With DFT-PBEsol, we obtain for rock-salt CaO [Fm-3m] (+1.6% biaxial strain in the (111) plane) a static relative permittivity of 16.9. When unstrained CaO (NaCl type, Fm-3m) is measured, the static permittivity is 11.8. With DFT-r2SCAN, we obtain for W₂Nb₂CN₃ [Amm2, no. 38] an EPC constant λ of 0.280 and a mean free path l_e of conduction electrons at room temperature of 11.30 nm. With MS1, we obtain for InAlB₂N₄ [Pm, no. 6] a volume per atom of 9.1 Å3/atom. Calculations on Ga₂In₂As₃Sb [Fmm2, no. 42] with DFT-HSE06 yield a hole effective mass m_h* harmonically averaged over directions of 0.068 m_e.